Calculated properties

r2SCAN shifted to the HSE06 gap predicts that RbLiThO3 in Cmcm has a static index of refraction (electronic only) of 1.79, an ε_∞ of 3.19, a real part of the complex refractive index at 589 nm of 1.81, a birefringence in the long-wavelength limit of 0.114, a Δn(589 nm) of 0.122 and an Abbe number of 43.

r2SCAN+rVV10 shifted to the HSE06 gap predicts that Na2SbAsTe4 in P2/m has a static index of refraction (electronic only) of 4.08, an ε_∞ of 16.7, a real part of the complex refractive index at 589 nm of 5.30, a birefringence in the long-wavelength limit of 0.756, a Δn(589 nm) of 1.406 and an energy at which direct absorption first reaches 1 per micrometre of 1.35 eV.

r2SCAN+rVV10 shifted to the HSE06 gap gives C13H16N4OS in P-1 a static index of refraction (electronic only) of 1.79, an ε_∞ of 3.22, a real part of the complex refractive index at 589 nm of 1.85, a birefringence in the long-wavelength limit of 0.275, a Δn(589 nm) of 0.324 and an Abbe number of 17.

r2SCAN shifted to the HSE06 gap + SOC gives Ca4BiNSe in Cmcm a static index of refraction (electronic only) of 2.68, an ε_∞ of 7.16, a real part of the complex refractive index at 589 nm of 3.09, a birefringence in the long-wavelength limit of 0.092, a Δn(589 nm) of 0.129 and an energy at which direct absorption first reaches 1 per micrometre of 1.60 eV.

r2SCAN shifted to the HSE06 gap gives the calcium bismuth oxide CaBi2O4 in Cm a static index of refraction (electronic only) of 2.28, an ε_∞ of 5.20, a real part of the complex refractive index at 589 nm of 2.41, a birefringence in the long-wavelength limit of 0.053, a Δn(589 nm) of 0.076 and an Abbe number of 12.

r2SCAN+U shifted to the HSE06 gap gives the nickel cobalt fluoride NiCoF4 in Cmmm a static index of refraction (electronic only) of 1.55, an ε_∞ of 2.41, a real part of the complex refractive index at 589 nm of 1.56, a birefringence in the long-wavelength limit of 0.023, a Δn(589 nm) of 0.023 and an Abbe number of 64.

r2SCAN+rVV10 shifted to the HSE06 gap gives TbHoNCl3 in C2/m a static index of refraction (electronic only) of 2.00, an ε_∞ of 4.01, a real part of the complex refractive index at 589 nm of 2.05, a birefringence in the long-wavelength limit of 0.058, a Δn(589 nm) of 0.066 and an Abbe number of 28.

r2SCAN+rVV10 shifted to the HSE06 gap predicts that PbHCl3 in P-1 has a static index of refraction (electronic only) of 1.91, an ε_∞ of 3.64, a real part of the complex refractive index at 589 nm of 1.96, a birefringence in the long-wavelength limit of 0.133, a Δn(589 nm) of 0.146 and an Abbe number of 24.

r2SCAN+U shifted to the HSE06 gap predicts that Pb2Mn3(HPO4)2(PO4)2 in P21/c has a static index of refraction (electronic only) of 1.77, an ε_∞ of 3.14, a real part of the complex refractive index at 589 nm of 1.80, a birefringence in the long-wavelength limit of 0.016, a Δn(589 nm) of 0.016 and an Abbe number of 45.

r2SCAN+rVV10 shifted to the HSE06 gap predicts that C9H13NO10 in P-1 has a static index of refraction (electronic only) of 1.63, an ε_∞ of 2.66, a real part of the complex refractive index at 589 nm of 1.65, a birefringence in the long-wavelength limit of 0.299, a Δn(589 nm) of 0.319 and an Abbe number of 39.

r2SCAN shifted to the HSE06 gap predicts that the beryllium arsenide BeAs2 in C2/c has a static index of refraction (electronic only) of 3.30, an ε_∞ of 10.9, a real part of the complex refractive index at 589 nm of 3.86, a birefringence in the long-wavelength limit of 0.025, a Δn(589 nm) of 0.130 and an energy at which direct absorption first reaches 1 per micrometre of 1.24 eV.

r2SCAN+rVV10 shifted to the HSE06 gap predicts that C19H12BrN3O2 in P-1 has a static index of refraction (electronic only) of 1.91, an ε_∞ of 3.63, a real part of the complex refractive index at 589 nm of 2.03, a birefringence in the long-wavelength limit of 0.438, a Δn(589 nm) of 0.573 and an energy at which direct absorption first reaches 1 per micrometre of 2.62 eV.